Calculated properties

LAK on r2SCAN geometries gives Bi-doped Si (Fd-3m, 2.3×10²⁰ cm⁻³, 0.463 at.% substitutional Bi) (periodic dopants in charge state q = 0, undoped lattice parameters from r2SCAN, w/o SOC) (remark: not checked against measurements) a Fermi level above the conduction band edge (undoped host with as many electrons in rigid bands) of 0.115 eV and a density of states at the Fermi level (undoped host with as many electrons in rigid bands) of 3.2e+21 per eV per cm³.
TASK on r2SCAN geometries predicts that 3C-SiC (space group F-43m) with 1.56% of the C atoms replaced by N (7.6×10²⁰ cm⁻³) (periodic dopants in charge state q = 0, undoped lattice parameters from r2SCAN, w/o SOC) (remark: not checked against measurements) has a Fermi level above the conduction band edge of 0.442 eV.
r2SCAN predicts that In2O3 (Ia-3) with Ti on 6.25% of the In sites (1.9×10²¹ cm⁻³) (periodic array of neutral dopants, site beside 6 O, at the undoped r2SCAN lattice, site symmetry 2, no spin-orbit coupling) (remark: not checked against measurements; another form is close in energy, and other methods may prefer it) has a Fermi level above the conduction band edge (undoped host with as many electrons in jellium) of 1.702 eV.
LAK on r2SCAN geometries gives As-doped Ge (Fd-3m, 6.8×10²⁰ cm⁻³, 1.56 at.% substitutional As) (periodic dopants in the neutral charge state, undoped r2SCAN lattice vectors, spin-orbit effects omitted, bottom of the conduction band taken at L) (remark: not checked against measurements; the sampled k-points may miss some valleys) a Fermi level above the conduction band edge (undoped host with as many electrons in jellium) of 0.374 eV.